First-principles data

Formula  Space group  Theory  Result
Cu2FeTi3(PO4)6  P1  r²SCAN+U  shortest P–O bond length 1.51 Å; shortest Ti–O bond length 1.86 Å; shortest Fe–O bond length 1.92 Å; shortest Cu–O bond length 1.95 Å
AmZnSbO  P4/nmm  r2SCAN  shortest Am–O bond length 2.34 Å; shortest Zn–Sb bond length 2.71 Å
K$_2$LiCrCl$_6$  P-3m1  r²SCAN+U+rVV10  shortest Cr–Cl bond length 2.35 Å; shortest Li–Cl bond length 2.48 Å; shortest K–Cl bond length 3.35 Å
Tm$_2$Co$_3$Si$_5$  C2/c  r2SCAN  shortest Co–Si bond length 2.23 Å; shortest Tm–Si bond length 2.82 Å
Au$_4$Zn$_3$Ga  I4/mmm  r2SCAN  shortest Au–Zn bond length 2.72 Å; shortest Au–Ga bond length 2.75 Å
Y$_4$Ge$_3$S$_{12}$  R3c  r2SCAN  shortest Ge–S bond length 2.20 Å; shortest Y–S bond length 2.75 Å
C$_2$H$_8$N$_6$O$_2$  Pna2$_1$  r²SCAN+rVV10  shortest H–N bond length 1.02 Å; shortest C–O bond length 1.25 Å
CaCu$_3$O(PO$_4$)$_3$  P2$_1$/m  r2SCAN  shortest P–O bond length 1.49 Å; shortest Cu–O bond length 1.79 Å; shortest Ca–O bond length 2.22 Å